DFT results

Within r2SCAN+rVV10, Ag3CuMg4Sb4 (space group I-4c2) is found to have a calculated bandgap of 0.2 eV.